Computed values

compound, symmetry, system, functional, remark, result
alpha-quartz GeO2, P3121, "Si on Ge's site next to Y on Ge's site, charge -1, C1 symmetry, local vibrational mode: the 6th highest of 7, in a phonon gap", DFT (r2SCAN), the structure may be metastable in r2SCAN, kinetic energy distribution (KED) fraction for the Si atom in the defect 0.25; proportion of the vibrational mode's kinetic energy carried by an O neighbour 1.64 Å away from the Si of the defect (greater share of 2 such neighbours) 0.21; fraction of the mode's kinetic energy on one O atom 1.65 Å from the defect Si atom 0.17; mode kinetic energy fraction on O at 1.64 Å from the defect Si atom (lower value of 2 such neighbors) 0.11; fraction of the mode's kinetic energy on one O atom 1.58 Å from the defect Si atom 0.05; kinetic energy distribution (KED) fraction for one yttrium atom in the vicinity of the defect 0.04
anatase TiO2, I41/amd, "vacancy of O next to interstitial H, charge +1, C2v symmetry, local vibrational mode: the 2nd highest of 2", DFT (r2SCAN), the H fills the vacancy, kinetic energy distribution (KED) fraction for the H atom in the defect 0.89; proportion of the vibrational mode's kinetic energy carried by an O neighbour 2.38 Å away from the H of the defect (greater share of 2 such neighbours) 0.03; mode kinetic energy fraction on O at 2.38 Å from the defect H atom (lower value of 2 such neighbors) 0.02; angle between the c axis and the displacement of the defect H atom 1 °
cubic yttrium(III) oxide, Ia-3, "vacancy–Si complex (V_O–Si_Y), charge +3, C1 symmetry, local vibrational mode: the 3rd highest of 4, mainly a stretch of O-Si", DFT (r2SCAN), -, fraction of the mode's kinetic energy on one O atom 1.69 Å from the defect Si atom 0.63; kinetic energy distribution (KED) fraction for the Si atom in the defect 0.30; tilt of the defect Si atom's oscillation direction away from ⟨111⟩ 7 °
wurtzite GaN, P63mc, "B on Ga's site next to interstitial N, charge +1, Cs symmetry, local vibrational mode: the 2nd highest of 8", DFT (r2SCAN), -, kinetic energy distribution (KED) fraction for the B atom in the defect 0.54; fraction of the mode's kinetic energy on one N atom 1.60 Å from the defect B atom 0.15; fraction of the mode's kinetic energy on one N atom 1.61 Å from the defect B atom 0.12; fraction of the mode's kinetic energy on one N atom 1.65 Å from the defect B atom 0.07; angle between the c axis and the displacement of the defect B atom 81 °
ferroelectric orthorhombic hafnium dioxide, -, "vacancy–N complex (V_O–N_O), charge +3, at a 3-fold site of O, C1 symmetry, local vibrational mode: the only one, mainly a stretch of O-N", DFT (r2SCAN), may lie within the host's longitudinal optical band, kinetic energy distribution (KED) fraction for the N atom in the defect 0.53; fraction of the mode's kinetic energy on one O atom 1.52 Å from the defect N atom 0.39
cubic diamond (carbon), -, "C–Sn complex (C_i–Sn_C), charge -2, Cs symmetry, local vibrational mode: the highest of 6 found about its light atoms, mainly a stretch of C-C", DFT (r2SCAN), "the defect has a further local mode, which wasn't calculated", kinetic energy distribution (KED) fraction for the C atom in the defect 0.58; fraction of the mode's kinetic energy on one C atom 1.32 Å from the defect C atom 0.35; fraction of the mode's kinetic energy on one C atom 1.37 Å from the defect C atom 0.06; tilt of the defect C atom's oscillation direction away from ⟨100⟩ 25 °
β-trisilicon tetranitride, -, "P–B complex (P_Si–B_Si), charge +1, C1 symmetry, local vibrational mode: the highest of 2 found about its light atoms, in a phonon gap", DFT (r2SCAN), "the defect has a further local mode, which wasn't calculated", proportion of the vibrational mode's kinetic energy carried by an N neighbour 1.67 Å away from the P of the defect (greater share of 2 such neighbours) 0.29; fraction of the mode's kinetic energy on one N atom 1.66 Å from the defect P atom 0.15; kinetic energy distribution (KED) fraction for the P atom in the defect 0.09; fraction of the mode's kinetic energy on one N atom 1.68 Å from the defect B atom 0.05; fraction of the mode's kinetic energy on one N atom 1.57 Å from the defect B atom 0.04; mode kinetic energy fraction on N at 1.67 Å from the defect P atom (lower value of 2 such neighbors) 0.02
2H-MoS2, P63/mmc, "C on S's site next to F on S's site, 2H polytype, at the measured lattice, charge -1, Cs symmetry, local vibrational mode: the 4th highest of 4, in a phonon gap", DFT (r2SCAN), -, "kinetic energy distribution (KED) fraction for the F atom in the defect 0.21; squared amplitude of the normalised mass-weighted eigenvector on a Mo atom 1.99 Å from the defect C, larger of 2 such values 0.18; mode KE fraction on one Mo at 1.99 Å from defect C (lower of 2 values) 0.17; mode KE fraction on one Mo (1.94 Å from defect C) 0.13; kinetic energy distribution (KED) fraction for the C atom in the defect 0.03; angle between the c axis and the displacement of the defect F atom 89 °"
c-indium sesquioxide, -, "N–Ga complex (N_O–Ga_In), charge +2, C1 symmetry, local vibrational mode: the 2nd highest of 2, mainly a stretch of Ga-N", DFT (r2SCAN), may lie within the host's longitudinal optical band, kinetic energy distribution (KED) fraction for the N atom in the defect 0.39; kinetic energy distribution (KED) fraction for one oxygen atom in the vicinity of the defect 0.08; mode KE fraction on one Ga (1.92 Å from defect N) 0.06; tilt of the defect N atom's oscillation direction away from ⟨100⟩ 17 °
indium monophosphide (InP), -, "Si–C complex (Si_In–C_P), charge 0, C3v symmetry, local vibrational mode: the 3rd highest of 6 found about its light atoms, 2-fold degenerate", DFT (r2SCAN), further local modes may be missing, "kinetic energy distribution (KED) fraction for the Si atom in the defect 0.50; squared amplitude of the normalized mass-weighted eigenvector on a P atom 2.37 Å from the defect Si, largest of 3 such values 0.15; fraction of the mode's kinetic energy on a P atom 2.37 Å from the defect's Si atom (2nd largest fraction among 3 such atoms) 0.13; fraction of the mode's kinetic energy on a P atom 2.37 Å from the defect's Si atom (3rd largest fraction among 3 such atoms) 0.09; kinetic energy distribution (KED) fraction for the C atom in the defect 0.04"
zinc-blende GaAs, F-43m, "Si on As's site next to a vacancy of As, charge +2, Cs symmetry, local vibrational mode: the highest of 3, mainly a stretch of Ga-Si", DFT (r2SCAN), -, "kinetic energy distribution (KED) fraction for the Si atom in the defect 0.79; mode KE fraction on one Ga (2.33 Å from defect Si) 0.13; squared amplitude of the normalised mass-weighted eigenvector on a Ga atom 2.36 Å from the defect Si, larger of 2 such values 0.03; mode KE fraction on one Ga at 2.36 Å from defect Si (lower of 2 values) 0.03; tilt of the defect Si atom's oscillation direction away from ⟨100⟩ 17 °"
cubic scandium(III) oxide, -, "H–Al complex (H_i–Al_Sc), charge +1, C1 symmetry, local vibrational mode: the 2nd highest of 3, a bend or wag of H across its bond to O", DFT (r2SCAN), -, kinetic energy distribution (KED) fraction for the H atom in the defect 0.94; tilt of the defect H atom's oscillation direction away from ⟨100⟩ 23 °